Calculated properties

Compound & Symmetry & Case & Method & Remark & Result \\
\hline
subsurface interstitial N under the Ru(10-11) surface & - & the most weakly bound atom of an adsorbed layer of 10.6 N atoms/nm² (7 per cell), with the others left on the surface, most stable site 2.15 to 4.3 Å deep & BEEF-vdW on rescaled rev-vdW-DF2 geometries & the same calculation in rev-vdW-DF2 missed its lab check on pure metals; reference state: metastable, as a structure with two adatoms bonded lies lower & energy relative to N on the surface 0.89 eV \\
monoclinic ordered Sc$_{0.125}$Al$_{0.875}$N & Cm & cadmium-for-aluminum substitution, ordered alloy, Wyckoff position 2a, coordinated by 4 N at an average distance of 1.91 Å & HSE06 & not checked against measurements & zero phonon line (electron capture at charge 0) 4.43 eV; relaxation energy (electron capture at charge 0) 0.52 eV; mean phonon energy (electron capture at charge 0) 75 meV; lower bound on the Huang Rhys factor (electron capture at charge 0) 6.8; classical barrier to nonradiative capture (electron capture at charge 0) 7.42 eV; emission peak if radiative (electron capture at charge 0) 3.91 eV \\
(101)-oriented alpha-cristobalite SiO$_{2}$ with 4.9 Q3 Si-OH surface sites per nm² & - & band of the Si-O stretch of OH bonded to Si (mixed with the motion of the slab's own bonds; one mode per cell) at the reacting site before the step O-HfCl3* + H → O-HfCl2* + HCl (earlier: HfCl4 binds at O-H and loses Cl as HCl), 1.6 nm² per periodic cell & PBEsol & such values missed their lab check in r2SCAN+rVV10 & harmonic wavenumber 908 cm-1 \\
Ga-Zn-O in the amorphous phase (Ga:Zn at. ratio 1:2) & - & 84 O atoms, non-defective cell, melt-quench realization 3 & r²SCAN & not checked against measurements; a learned potential made the glass & mean initial-state O 1s binding-energy shift (of the 14 bonded to 2 Ga and 1 Zn, relative to the mean of all) 0.11 eV; mean initial-state O 1s binding-energy shift (of the 6 bonded to 2 Ga and 2 Zn, relative to the mean of all) 0.35 eV; mean initial-state O 1s binding-energy shift (of the 3 bonded to 3 Ga, relative to the mean of all) 0.55 eV; mean initial-state O 1s binding-energy shift (of the 17 bonded to 1 Ga and 2 Zn, relative to the mean of all) -0.38 eV; mean initial-state O 1s binding-energy shift (of the 31 bonded to 1 Ga and 3 Zn, relative to the mean of all) 0.14 eV; mean initial-state O 1s binding-energy shift (of the 3 bonded to 3 Zn, relative to the mean of all) -0.72 eV \\
gaseous Ir(PF3)3 & - & name: tris(trifluorophosphine)iridium & G0W0@ωB97X-D3(BJ)//ωB97X-D3(BJ) & not checked against measurements & binding energy of occupied level 1 (counted from the highest, with levels of like energy grouped) 8.0 eV; binding energy of occupied level 2 (counted from the highest, with levels of like energy grouped) 9.0 eV; binding energy of occupied level 3 (counted from the highest, with levels of like energy grouped) 9.4 eV; binding energy of occupied level 4 (counted from the highest, with levels of like energy grouped) 9.7 eV; binding energy of occupied level 5 (counted from the highest, with levels of like energy grouped) 10.0 eV; binding energy of occupied level 6 (counted from the highest, with levels of like energy grouped) 10.9 eV \\
diffusion of the pair of substitutional As and a vacancy on Si sites along the (114)[1-10] symmetric tilt grain boundary in C11b WSi2 & - & - & PBEsol & not checked against measurements & segregation energy from the same defect in bulk WSi2 (negative if bound) -2.17 eV \\
lone Ni adatom on stepped Al(111) at the B step (triangular microfacet) & - & - & r²SCAN+rVV10 & this method missed its lab check on barriers; the adatom is metastable, as it's lower once it enters or rearranges the surface & hopping barrier on the upper terrace 0.136 eV; hopping barrier along the step's foot 0.559 eV; barrier for descending the step by a hop, from its upper edge 0.540 eV; Ehrlich-Schwoebel barrier by a hop (descent saddle less terrace saddle) 0.461 eV; barrier for descending the step by exchange, from its upper edge 0.018 eV; Ehrlich-Schwoebel barrier by exchange (descent saddle less terrace saddle) -0.061 eV \\
reaction 2 Ni(PF3)4(g) + 27 AlH3(N(CH3)3)(g) → Ni2Al3(s) + 24 AlF(g) + 27 N(CH3)3(g) + 57/2 H2(g) + 8 PH3(g) & - & - & r²SCAN+rVV10//rev-vdW-DF2 & this method missed its lab check, putting depositions too far uphill & electronic reaction energy 25.09 eV; reaction free energy with each gas at 1 bar (200 °C) -16.11 eV; reaction free energy with each gas at 1 bar (300 °C) -24.12 eV; reaction free energy with each gas at 1 bar (400 °C) -32.11 eV \\
acetylacetone (enol) adsorbed on fluorinated wurtzite ZnO(0001), with 5.6 bridging F per nm² & - & not dissociated, surface concentration 0.92E14 cm-2 & r²SCAN+rVV10 & the slab has an unscreened polarization field; a bond of the surface opens & net Bader charge on the adsorbate 0.06 e; vacuum level shift on adsorption -1.12 eV \\
hydroxylated monoclinic HfO2(-111), with 2.3 terminal OH, 2.3 bridging OH and 2.3 H2O per nm² & - & one impact of a neutral 25 eV Ar atom, incident along the normal, aimed at a point 0.1 Å from the highest Hf atom, on a line that passes 1.78 Å from O 1.0 Å below the top and 0.10 Å from Hf 2.1 Å below the top, slab at 0 K, depths below the host's highest atom, negative above it & r²SCAN molecular dynamics & the total energy wasn't well conserved; one trajectory, not a mean & kinetic energy of the projectile (at 39.8 fs) 9.45 eV; kinetic energy of the projectile (at 48.8 fs) 10.74 eV; kinetic energy of the projectile (at 57.8 fs) 10.89 eV; kinetic energy of the projectile (at 66.8 fs) 10.90 eV \\
4H-SiC & - & complex of a carbon-on-silicon antisite and a silicon monovacancy, energetically preferred configuration in each charge state & HSE06 & the spin is unsure; not checked against measurements & transition level above the valence band top at a hydrostatic volume change of -1.5% (-1/-2) 2.363 eV; transition level above the valence band top at a hydrostatic volume change of +1.5% (-1/-2) 2.326 eV; transition level above the valence band top at -2% biaxial strain in the (001) plane (-1/-2) 2.203 eV; transition level above the valence band top at +2% biaxial strain in the (001) plane (-1/-2) 2.257 eV; transition level above the valence band top at -1% strain under uniaxial stress along [100] in the most favourable orientation (-1/-2) 2.262 eV; transition level above the valence band top at +1% strain under uniaxial stress along [100] in the most favourable orientation (-1/-2) 2.310 eV \\
rhombohedral Ga$_{2}$O$_{3}$ & R$\bar{3}$c & α-Al2O3 structure type, shear plane (0001), shear direction [2$\bar{1}$$\bar{1}$0], other σ$_{ij}$ = 0 & r²SCAN & - & shortest Ga-O distance (among the unstrained crystal's neighbours, at the highest stress) 1.87 Å; longest Ga-O distance (among the unstrained crystal's neighbours, at the highest stress) 2.36 Å \\
otherwise adsorbate-free GaN(10$\bar{1}$0) surface & - & reaction N2H4(g) + CH3* → N2H3* + CH4(g) (exchange with a surface group; the molecule's H atom bonds to the surface group's C atom, and the rest of the molecule stays on the surface) at a surface Ga atom, neighbouring N atom carrying H, lateral cell area 1.32 nm² & rev-vdW-DF2//r²SCAN+rVV10 & not checked against measurements & activation barrier (from the adsorbed state) 1.97 eV; transition-state energy (relative to the separated reactants) -0.04 eV; reverse barrier (from the adsorbed products) 0.88 eV \\
Ga3AlP4 & P-43m & Cu on Al's site, an ordered alloy, with the pure elements as reservoirs & HSE06 & not checked against measurements & formation energy with Fermi level in mid gap 2.24 eV; most stable charge with Fermi level in mid gap -2 e; formation energy with Fermi level at valence band top (charge 0) 3.02 eV; formation energy with Fermi level at valence band top (charge -1) 3.51 eV; formation energy with Fermi level at valence band top (charge -2) 4.53 eV \\
hydroxylated h-La$_{2}$O$_{3}$(0001) with 10.0 OH nm⁻² & - & surface O atom (bonded to H and 2 La, and to Zr of the adsorbate; donating an H bond to O; level with the adsorbate-free surface's top heavy atom; one of 2 alike) beside the adsorbed product of the step O-H* + ZrCl4 → O-ZrCl3* + HCl, coverage 0.83 × 10¹⁴ cm⁻² & r²SCAN on r²SCAN+rVV10 geometries & one of several forms of this termination; the surface is metastable, as it has a lower form; the product may have lower forms & Bader charge of O (ground state) -1.35 e; range of the initial-state O 1s shifts over the like atoms (highest less lowest) 0.29 eV \\
amorphous In-Zn oxide (In:Zn = 1:5) & - & Zn atom (bonded to 4 O at 1.91 to 2.01 Å) (the lower in coupling of 2 such), defect-free, quenched sample 3 & HSE06 on r²SCAN geometries & such values missed their lab check; a learned potential made the glass & quadrupole coupling C_Q of ⁶⁷Zn 17.7 MHz \\
MgO & Fm-3m & Hg on Mg's site, net spin 1 μB at charge +1 and 0 μB at charge 0 & r²SCAN & this method missed its lab check & transition level above valence band (+1/0) 0.48 eV; transition level below conduction band (+1/0) 5.21 eV \\
2H-MoS$_{2}$ & - & fluorine-for-sulfur substitution, spin magnetic moments of 0 and 1 μB in charge states +1 and 0, respectively & DD-r²SCAN & the carrier changes its orbital on the way; such barriers missed their lab check, and real ones can be far lower & Marcus capture barrier (electron capture at charge +1) 0.16 eV; classical capture barrier from the configuration-coordinate curves (hole capture at charge 0) 0.03 eV; Marcus capture barrier (hole capture at charge 0) 0.04 eV \\
NH$_{2}$* → NH* + H* on the Al-terminated NiAl(100) surface & - & - & rev-vdW-DF2 & - & N-H distance in the transition state (breaking bond) 1.60 Å; magnitude of the transition state's imaginary frequency (rigid slab) 1309 cm-1; net Bader charge on the adsorbate in the transition state -1.85 e; zero-point correction to the forward barrier -0.23 eV \\
reaction Rh(acac)(cod)* → Rh(acac)* + cod* on Rh(211) precovered with 11.2 B per nm² & - & 1.78 nm² cell, acac: acetylacetonate, cod: 1,5-cyclooctadiene & r²SCAN+rVV10//rev-vdW-DF2 & the same calculation in rev-vdW-DF2 missed its lab check on clean surfaces' barriers; the surface itself rearranges; the barrier may be far too high, as the path may not begin at the reactant's lowest pose; DFT didn't follow the whole path; the slab's lower magnetic state isn't used & activation barrier from the adsorbed reactant 0.80 eV \\
hexagonal Zr & P6$_{3}$/mmc & Zr-site Mn at an ⟨a⟩ edge dislocation of the prismatic slip system, slip vector 1/3⟨11-20⟩, slip plane (1$\bar{1}$00), dislocation line parallel to [0001], linear defect density 1 per 10.2 Å & r²SCAN on PBEsol geometries & this method missed its lab check in other metals & binding energy to the dislocation (positive if they attract) -0.13 eV \\
anatase TiO2 & I41/amd & Mn on Ti's site, net spin 4 μB at charge -1 and 5 μB at charge -2 & r²SCAN & one charge would lose its carrier to a band; such energies were too low in their lab check & vertical photoionization energy (electron release from charge -2) 0.79 eV \\
polar o-HfO$_{2}$ co-doped on the cation sublattice with Sc (6.25%) and W (3.12%) & - & fully relaxed at zero stress, one Hf$_{29}$Sc$_{2}$WO$_{64}$ special quasirandom structure, uniform switching path that exchanges the polar and spacer layers & PBEsol & not checked against measurements; another path to the same state is lower & switching barrier 79.3 meV per formula unit \\
surface step ZrI_ads → Zr_ads + I_ads on D0_23-ZrAl$_{3}$(110) (Al-terminated) & - & - & harmonic transition-state theory on RPBE//rev-vdW-DF2 & - & log10 of the forward rate constant in s⁻¹ (200 °C) 1.6; log10 of the forward rate constant in s⁻¹ (300 °C) 3.5; log10 of the forward rate constant in s⁻¹ (400 °C) 4.8; log10 of the backward rate constant in s⁻¹ (300 °C, per site at unit coverages) 9.6 \\
ordered Hf$_{0.5}$Zr$_{0.5}$O$_{2}$ & Pc & complex of a fluorine-for-oxygen substitution and a tungsten-for-hafnium substitution, polar orthorhombic phase, Hf and Zr in alternate (001) planes, charge 0, spin 3/2, on the O site with 2 Hf and 1 Zr at a mean 2.11 Å, about C1 symmetry, nucleus: O with 1 Hf at 2.04 Å and 2 Zr at 2.04 to 2.15 Å, 2.8 Å from the atom with the most spin & HSE06 & - & isotropic ¹⁷O hyperfine coupling a -10.2 MHz; axial ¹⁷O hyperfine coupling b (A∥ = a + 2b) -1.07 MHz; quadrupole coupling eQVzz/h of ¹⁷O -0.90 MHz; field-gradient asymmetry η 0.76; net spin on the atom (in its Voronoi cell) 0.041 electrons; net s spin on the atom (in its PAW sphere) 0.003 electrons \\
C & Fd-3m & Se on C's site, charge +1, spin 1/2, about Cs symmetry, nucleus: Se with 4 C at 1.79 to 1.84 Å, part of the defect and with the most spin & DD-PBE0 on HSE06 geometries & the isotropic part lacks core polarization & isotropic ⁷⁷Se hyperfine coupling a 1557 MHz; axial ⁷⁷Se hyperfine coupling b (A∥ = a + 2b) 144 MHz \\
amorphous In-Ga-Zn oxide (In:Ga:Zn = 2:3:1) & - & O atom (bonded to 4 In; 2.98 Å from the defect) at an O vacancy (charge +2; the missing O was bonded to 1 In and 2 Ga; nearest metals Ga at 2.0 Å, In at 2.0 Å, Ga at 3.0 Å, Ga at 3.1 Å and Ga at 3.5 Å) & LAK on r²SCAN geometries & such values missed their lab check; a learned potential made the glass; the sign means little, as η is near 1 & quadrupole coupling C_Q of ¹⁷O 2.72 MHz \\
the reactant complex of the gas-phase ligand exchange Mo((CH3)3CN)2(N(CH3)2)2 + Al(CH3)3 → Mo((CH3)3CN)2(N(CH3)2)(CH3) + Al(N(CH3)2)(CH3)2 & - & singlet & PBE0-D3(BJ)//ωB97X-D3(BJ) & not checked against measurements & enthalpy at 298 K relative to the separated reactants -106.5 kJ/mol \\
the aqueous cleavage of the Hf-O bond of Hf(OH)3-OHf(OH)3 (a cluster model of HfO2) by HF2⁻ & - & 3 further explicit waters, etchant at 1 mol/L, a path on which the metal first binds the new group & ωB97M-V/SMD//B3LYP-D4 & this method missed its lab check; includes the metal's uptake of water; the metal may hold too few waters; forms with a further bridge, which can be much lower, were left out & Gibbs energy of the product complex relative to the separated reactants (25 °C) -164.9 kJ/mol \\
In-Zn-O in the amorphous phase (In:Zn at. ratio 5:1) & - & O atom (bonded to 2 In and 2 Zn; to 3 In and 1 Zn without the defect; 3.65 Å from the defect) at interstitial H (charge -1; as a hydroxyl; nearest metals In at 2.6 Å, In at 2.7 Å, In at 2.7 Å, In at 3.0 Å and In at 3.1 Å) & LAK on r²SCAN geometries & such values missed their lab check; a learned potential made the glass; it may ionize in a larger cell; metals trap two of the electrons, and in HSE06 such forms are almost never as stable as charge +1; includes a lasting rearrangement of the glass & quadrupole coupling C_Q of ¹⁷O 1.88 MHz \\
bilayer of α-In2Se3-type Al2Te3 (fourfold side up) on α-In2Se3-type Al2Te3 (fourfold side down) in AbBcA BcAaB stacking & - & sites labeled bottom to top, uppercase for anions and lowercase for cations & rev-vdW-DF2 & not checked against measurements & valence band maximum relative to the vacuum above -4.414 eV; conduction band minimum relative to the vacuum above -3.656 eV \\
Ga-Zn-O in the amorphous phase (Ga:Zn at. ratio 2:1) & - & Zn atom (bonded to 3 O and 1 H; to 4 O without the defect; 1.75 Å from the defect) at an O vacancy holding one H (charge -1; as H on metal; the missing O was bonded to 2 Ga and 1 Zn; nearest metals Ga at 1.6 Å, Zn at 1.8 Å, Ga at 3.1 Å, Zn at 3.4 Å and Ga at 3.5 Å) & r²SCAN & such values missed their lab check; a learned potential made the glass; metals trap two of the electrons & quadrupole coupling C_Q of ⁶⁷Zn 13.4 MHz; field-gradient asymmetry η 0.31 \\